Calculated properties

* Ta3NbC in P-1: HSE06 hybrid DFT electronic DOS in a window of about ±0.4 eV centered on the Fermi energy 0.552 states/eV per atom
* Pd5Ag2 in C2/c, Pb substituting for Ag, 25% Pb: r²SCAN+SOC electronic DOS in a window of about ±0.4 eV centered on the Fermi energy 0.930 states/eV per atom
* L12 MnPt3 in Pm-3m: rMS-RPBEl electronic DOS in a window of about ±0.4 eV centered on the Fermi energy 0.716 states/eV per atom, spin polarization near E<sub>F</sub> 25.40 %, maximum local spin moment 3.905 μB; vs experiment: ordered moment 3.6 μB (Cu3Au type, for Mn, 77 K, atomically ordered)
* Hf<sub>3</sub>TaNi<sub>2</sub> in Fmm2, neutral Ni antisite on the Hf site (Ni<sub>Hf</sub>) (next to 7 Hf, 4 Ni and 4 Ta), 36-atom supercell: MS1 electronic DOS in a window of about ±0.4 eV centered on the Fermi energy 0.965 states/eV per atom
* zinc diselenide (ZnSe<sub>2</sub>) in Fm-3m: HSE06 hybrid DFT electronic DOS in a window of about ±0.4 eV centered on the Fermi energy 0.489 states/eV per atom
* ZrSc<sub>3</sub>N<sub>4</sub> in Pm-3m, neutral N monovacancy (V<sub>N</sub>) (next to 4 Sc and 2 Zr), 32-atom supercell: rev-vdW-DF2 electronic DOS in a window of about ±0.4 eV centered on the Fermi energy 0.168 states/eV per atom
* Ta6Co12AsP11 in P31m: r2SCAN meta-GGA electronic DOS in a window of about ±0.4 eV centered on the Fermi energy 0.543 states/eV per atom
* copper (Cu) in C2/m, substitutional Fe atom (Fe<sub>Cu</sub>) (site 1 of 2), sublattice concentration 1/27: WC electronic DOS in a window of about ±0.4 eV centered on the Fermi energy 0.376 states/eV per atom, spin polarization near E<sub>F</sub> -28.88 %, cell spin magnetic moment 2.508 μB, maximum local spin moment 2.464 μB
* V<sub>2</sub>CrMn in Fm-3m, neutral vanadium monovacancy (v<sub>V</sub>), 32-atom supercell: HSE06 hybrid DFT electronic DOS in a window of about ±0.4 eV centered on the Fermi energy 0.518 states/eV per atom
* PtPd4InGe in P4/mmm: HSE12 electronic DOS in a window of about ±0.4 eV centered on the Fermi energy 0.240 states/eV per atom
* Zr10Ga6N in P-31m: r2SCAN meta-GGA electronic DOS in a window of about ±0.4 eV centered on the Fermi energy 0.750 states/eV per atom
* MgTiTa in P4/nmm: r²SCAN+SOC electronic DOS in a window of about ±0.4 eV centered on the Fermi energy 0.920 states/eV per atom
* MgMoPt6 in P4/mmm, neutral Mo-on-Pt antisite (next to 4 Mg and 8 Pt), 32-atom cell: DFT-LDA electronic DOS in a window of about ±0.4 eV centered on the Fermi energy 0.787 states/eV per atom
* ZrPt<sub>3</sub>Al<sub>2</sub> in P6<sub>3</sub>/mmc, Zn on the Al site (Zn<sub>Al</sub>), sublattice concentration 1/12: DFT (PBEsol) electronic DOS in a window of about ±0.4 eV centered on the Fermi energy 0.406 states/eV per atom
* CaMg<sub>6</sub>Y<sub>2</sub> in P-31m, neutral Mg self-interstitial (Mg<sub>i</sub>), 54-atom supercell: DFT-LDA electronic DOS in a window of about ±0.4 eV centered on the Fermi energy 0.878 states/eV per atom
* V<sub>2</sub>W<sub>2</sub>CN<sub>3</sub> in Fmm2, neutral W monovacancy (v<sub>W</sub>), 24-atom supercell: HSE06 hybrid DFT electronic DOS in a window of about ±0.4 eV centered on the Fermi energy 0.095 states/eV per atom, spin polarization near E<sub>F</sub> 38.55 %, cell spin magnetic moment 3.063 μB, maximum local spin moment 1.110 μB
* Ti<sub>4</sub>SbN<sub>2</sub>S in P-6m2: vdW-DF3-opt1 electronic DOS in a window of about ±0.4 eV centered on the Fermi energy 0.495 states/eV per atom
* Ag<sub>4</sub>BiSb in F-43m, Ge on the Bi site (Ge<sub>Bi</sub>), sublattice concentration 1/4: r2SCAN meta-GGA electronic DOS in a window of about ±0.4 eV centered on the Fermi energy 0.385 states/eV per atom
* YRuIrSi2 in I-4m2, Pd substituting for Ru, 20% Pd: r2SCAN meta-GGA electronic DOS in a window of about ±0.4 eV centered on the Fermi energy 0.334 states/eV per atom
* ZrTiSn in P31m: DFT (PBEsol) electronic DOS in a window of about ±0.4 eV centered on the Fermi energy 0.777 states/eV per atom
* Mn<sub>2</sub>FeCo in I-4m2: BEEF-vdW (remark: doubtful) electronic DOS in a window of about ±0.4 eV centered on the Fermi energy 1.453 states/eV per atom, spin polarization near E<sub>F</sub> 4.46 %, maximum local spin moment 1.502 μB
* Ca2CuO3 in Immm, Te substituting for Cu, 1 in 5: r2SCAN meta-GGA electronic DOS in a window of about ±0.4 eV centered on the Fermi energy 0.134 states/eV per atom
* Hf2Pd3Ag in P4mm, neutral Ag vacancy, 24-atom cell: r²SCAN+SOC electronic DOS in a window of about ±0.4 eV centered on the Fermi energy 0.442 states/eV per atom
* Ba<sub>4</sub>Mg<sub>3</sub>Ag in P4/mmm: DFT-LDA electronic DOS in a window of about ±0.4 eV centered on the Fermi energy 0.896 states/eV per atom
* W3VS7Te in P1, Ta substituting for W (next to 6 S), 1 in 6: BEEF-vdW electronic DOS in a window of about ±0.4 eV centered on the Fermi energy 0.472 states/eV per atom
* ScPdAg in I4mm, Pt substituting for Pd, 1 in 9: DFT-LDA electronic DOS in a window of about ±0.4 eV centered on the Fermi energy 0.543 states/eV per atom
* beta-Nb2C in P-31m: DFT-LDA electronic DOS in a window of about ±0.4 eV centered on the Fermi energy 0.504 states/eV per atom
* NbCoPtAl in F222: DFT-LDA (remark: doubtful: the average over energy may be far from the value at the Fermi level itself, and can even change the other way) electronic DOS in a window of about ±0.4 eV centered on the Fermi energy 0.682 states/eV per atom
* NbSi<sub>2</sub>C<sub>3</sub> in Cm: DFT (PBEsol) electronic DOS in a window of about ±0.4 eV centered on the Fermi energy 0.393 states/eV per atom
* Zr2MgTi5Ru4 in Imma, far pair: OFR2 electronic DOS in a window of about ±0.4 eV centered on the Fermi energy 0.737 states/eV per atom
* W<sub>2</sub>RuAl<sub>5</sub> in P4/mmm: v2-sregTM electronic DOS in a window of about ±0.4 eV centered on the Fermi energy 0.561 states/eV per atom
* Nb<sub>5</sub>Se<sub>4</sub> in I4/m, Co on the Nb site (Co<sub>Nb</sub>) (12-fold site), sublattice concentration 1/15: r²SCAN+rVV10 electronic DOS in a window of about ±0.4 eV centered on the Fermi energy 0.530 states/eV per atom, spin polarization near E<sub>F</sub> -3.93 %, cell spin magnetic moment 1.087 μB, maximum local spin moment 1.461 μB